compound  case  method  remark  quadrupole coupling C_Q of ¹⁷O [MHz]  field-gradient asymmetry η
amorphous InGaZnO₄ with a low mass density of 5.53 g cm⁻³  O atom (bonded to 1 In and 2 Ga; 2.99 Å from the defect) at an O vacancy (charge 0; the missing O was bonded to 1 In and 2 Ga; nearest metals Ga at 1.6 Å, In at 1.7 Å, Ga at 2.5 Å, Zn at 3.0 Å and Ga at 3.5 Å)  r²SCAN  such values missed their lab check; a learned potential made the glass  3.72  0.65